Calculations on the (111) surface plane of Cs2PoI6 (Fm-3m) (6.8 Å film) with HSE06 hybrid DFT yield an electron affinity of 3.72 eV.

With HISS, we obtain for the (11-20) surface plane of NiInO3 (R3c) (7.8 Å film) an electron affinity of 6.32 eV.